Simulation summary

- Ge₂Sc₂STe₄ in Cm, #8: r²SCAN avg. NN distance at the Sc site (6 neighbors) 2.891 Å